Simulation summary

Crystal  Space group  Functional  Remark  Bulk modulus B$_0$ [GPa]  observed
Ni1 O4 V1  C2/m, monoclinic  SevenNet-0 (machine-learned potential)  -  89  -
PbZrO$_3$ (lead zirconate)  R3c, rhombohedral  hybrid DFT (HSE06)  doubtful: two programs disagree under PBEsol  75  PbZrO3 (Pbam): bulk modulus 102 GPa
Au2 In6 Sn1  P-3m1, trigonal  SevenNet-0 (machine-learned potential)  -  40  -
Cd2HgS3  Cmc21  hybrid DFT (HSE06)  -  59  -
Al4 In1 P1 Sb4  I-4, tetragonal  DFT-PBEsol  -  57  -
Ag1 Al2 Pt1 Ti2  P-6m2, hexagonal  EAM (force field)  -  97  -
Bi1 S1 Sb1 Se1 Te1  Cm, monoclinic  PET-OMat-S+D3(BJ) (machine-learned potential)  -  32  -
Sr3Sn5  Cmcm  DFT (r2SCAN)  -  36  -
Hg1 I1 In1 Te1  P3m1, trigonal  MACE-MPA-0+D3(BJ) (machine-learned potential)  -  17  -
Cd1 Cl2 F2 Rb2  I4/mmm, tetragonal  PET-MAD-S 1.6 (machine-learned potential)  -  29  -
Ge2 Hf1 Sc2  P4/mbm, tetragonal  PET-OMAD-S (machine-learned potential)  -  94  -
Ga1 O1 P1 S3  P1, triclinic  HISS  -  29  -
Au1 O2 Rb5 Te1  P4/mmm, tetragonal  DFT-PBEsol  -  22  -
Au1 Bi2 Sb1  R-3m, rhombohedral  SevenNet-l3i5 (machine-learned potential)  -  58  -
Be1 Ge1 Li2  Imm2, orthorhombic  DFT (r2SCAN)  -  61  -
Nb1 Rb3 S1 Se1 Te2  Cm, monoclinic  DFT-PBEsol  -  13  -
MoCo2Pt  I-4m2  DFT-PBEsol  -  280  -
Cu1 Ir1 Ni6 Ru8  C2/m, monoclinic  PET-OMat-S (machine-learned potential)  -  242  -
Ge3 Pb1 Se4  Pm, monoclinic  rVV10  -  29  -
Ir2 Ti3 V6 Zr1  R3m, rhombohedral  PET-MAD-S 1.6 (machine-learned potential)  -  158  -
Au1 Ga1 Zn4  P4/mmm, tetragonal  PET-OMat-S (machine-learned potential)  -  78  -
As1 Ba1 Ca1 Cd1 P1  Cmc2$_1$, orthorhombic  DFT (r2SCAN)  -  46  -
Cu5 Ni1 Pt1  P1, triclinic  PET-OMat-S (machine-learned potential)  -  165  -
La1 Lu1 Ni2 Sn1  Cmmm, orthorhombic  PET-OMat-S (machine-learned potential)  -  79  -